Calculated properties

According to rev-vdW-DF2 on r²SCAN+rVV10 geometries, one H2O molecule in SiO<sub>2</sub> in non-crystalline form (at the limiting aperture of a single model cell, centered 2.11 Å from the closest atom of the undeformed glass, with a nearest contact of 1.79 Å from diffusant H to network O) (remark: the same calculation in r2SCAN+rVV10 missed its lab check on average over such films; a learned potential made the glass) has an energy barrier for permeation from the gas phase to the highest saddle point on the most favourable path through the glass of 0.24 eV and an E<sub>a</sub> for diffusion (highest transition state on the easiest route through the glass vs. the most stable site) of 0.63 eV.